{"compound": "(101)-oriented Zr4CoPd surface", "space_group": "P4/mcc, No. 124", "system": "8.3 Å slab", "method": "r²SCAN+rVV10", "work function Φ [eV]": 3.6}
{"compound": "(11-20)-oriented Ni3GeSi surface", "space_group": "P-6m2, No. 187", "system": "5.7 Å slab", "method": "PBEsol", "work function Φ [eV]": 4.9}
{"compound": "Ni2B", "space_group": "Pnma", "system": "(001) surface, 9.3 Å film", "method": "MS1", "work function Φ [eV]": 4.8}
{"compound": "(101)-oriented Ir2AuSi2 surface", "space_group": "I4/mmm, No. 139", "system": "6.9 Å slab", "method": "r²SCAN+SOC", "work function Φ [eV]": 4.5}
{"compound": "nickel disulfide", "system": "slab model of the (100) surface, roughly 9 angstroms thick", "method": "PBEsol", "work function Φ [eV]": 5.2}
{"compound": "(10-10)-oriented Y3Ir2NiAl3 surface", "space_group": "P-62m, No. 189", "system": "6.0 Å slab", "method": "HSE06", "work function Φ [eV]": 3.2}
{"compound": "YNi2CuGa4", "space_group": "R-3m", "system": "(10-10) surface, 5.8 Å film", "method": "HSE06", "remark": "doubtful: the cells may differ in a second way, such as a distortion that only some of them made, so their differences needn't come from the stated change", "work function Φ [eV]": 4.0}
{"compound": "(110)-oriented CaPtPdIn surface", "space_group": "F-43m, No. 216", "system": "7.1 Å slab", "method": "r²SCAN", "work function Φ [eV]": 3.4}
{"compound": "(311)-oriented L12 trinickel aluminide surface", "system": "4.2 Å slab", "method": "PBEsol", "work function Φ [eV]": 4.7}
{"compound": "ZrTaSi", "system": "(001) film, about 7 Å thick (on the ordered crystal's own axes), with Hf for the outermost Zr", "method": "r²SCAN", "work function Φ [eV]": 3.3}
{"compound": "W2PtPd3", "system": "slab model of the (110) surface, ~9 Å thick, indexed on the ordered crystal's axes, outermost Pd replaced by Ag", "method": "optB86b-vdW", "work function Φ [eV]": 5.1}
{"compound": "(100)-oriented La5IrGa2 surface", "space_group": "Pbam, No. 55", "system": "7.9 Å slab", "method": "r²SCAN", "work function Φ [eV]": 2.5}
{"compound": "(010)-oriented PdCu4 surface", "space_group": "C2/m, No. 12", "system": "7.3 Å slab", "method": "PBEsol", "work function Φ [eV]": 4.7}
{"compound": "(11-20)-oriented ordered Sc2In0.5Al0.5 surface", "space_group": "P-6m2, No. 187", "system": "7.4 Å slab", "method": "PBEsol", "work function Φ [eV]": 3.9}
{"compound": "Zr2TaFe", "system": "slab model of the (110) surface, roughly 9 angstroms thick", "method": "HSE06", "remark": "doubtful", "work function Φ [eV]": 3.9}
{"compound": "(11-20)-oriented V2CS surface", "space_group": "R-3m, No. 166", "system": "9.1 Å slab", "method": "HSE06", "work function Φ [eV]": 4.2}